DFT results

With r2SCAN, we obtain for La2Ni4AlP3 (P-4m2, no. 115) an absorptive part of the interband relative permittivity at 3 eV of 11 and an absorptive part of the interband relative permittivity at 5 eV of 9.5.
Calculations on C14H18F6N2O2 (P-1, no. 2) with r²SCAN+rVV10 yield a convex hull distance ΔE_hull of 253 meV atom⁻¹, an E_coh of 4.60 eV atom⁻¹ and a ρ of 1.68 g/cm³.
Calculations on Mg2MoCo5B2 (P4/mbm, no. 127) with r2SCAN yield a cell volume per atom of 11 Å^3/atom.
With r²SCAN+rVV10, we obtain for Cs3KCd2Cl8 (P-3m1) a number of 5p electrons per cesium atom in filled states of 6.0, a DOS-weighted average of E − E_VBM over occupied Cs 5p states of -6.10 eV, a number of 3p electrons per potassium atom in filled states of 6.0, a DOS-weighted average of E − E_VBM over occupied K 3p states of -10.98 eV, a number of 4d electrons per cadmium atom in filled states of 10 and a DOS-weighted average of E − E_VBM over occupied Cd 4d states of -6.26 eV.
With r2SCAN, we obtain for La2Ni2Ag3 (C2/m, no. 12) an E_form of -0.2 eV atom⁻¹.
With r²SCAN+rVV10, we obtain for C6H18O8P2Zn (C2/c, no. 15) a me* of 1.30 m_e.
With r²SCAN+rVV10, we obtain for KTlGeSeS2 (P-1, no. 2) a computed Eg of 1.9 eV.
With r2SCAN, we obtain for Sc6MgRu5 (Immm, no. 71) a number of 3d electrons per scandium atom in filled states of 1.8, a centre of gravity of the occupied Sc 3d states with respect to the Fermi energy of -1.81 eV, a number of 4d electrons per ruthenium atom in filled states of 7.6 and a centre of gravity of the occupied Ru 4d states with respect to the Fermi energy of -1.76 eV.
With r2SCAN, we obtain for Sc6RuZn5 (Cmmm, no. 65) an unscreened intraband plasma energy of 3.48 eV, a minimum principal-axis bare plasma energy ħω_p,min of 3.27 eV, an energy of the lowest-lying plasmon of 13.43 eV, a solar absorptance at zero transmittance of 47 %, a daylight transmission at 10 nm thickness of 27 % and a hyperbolic spectral bandwidth Δ(ħω) of 0.00 eV.
Calculations on Nb13Pt3 (Amm2, no. 38) with r2SCAN yield a niobium 4d density of states at the Fermi energy per eV per niobium atom of 0.79 and a platinum 5d density of states at the Fermi energy per eV per platinum atom of 0.45.
With HSE06, we obtain for BaHgPdF6 (C2, no. 5) a computed Eg of 3.5 eV.
Calculations on W2Co3Pt4 (C2/m, no. 12) with r2SCAN yield a size of the spin moment per tungsten atom with spin-orbit interaction included of 0.19 μ_B and a net spin magnetic moment including spin–orbit interaction of 0.31 μB per formula unit.